Rh [Fm-3m], adsorbed atomic Cl on the (111) surface, unreconstructed, with the B step (close-packed, with a triangular microfacet), on the vicinal (332) surface with terraces 12.3 Å wide, one Cl per 8.0 Å of step, with Cl in the terrace's middle, in an hcp hollow, bonded to 3 Rh of the terrace
functional: r2SCAN+rVV10 on rescaled PBEsol geometries
remark: not checked against measurements; run without spin, though the metal is nearly magnetic
energy relative to the most stable terrace site: 0.12 eV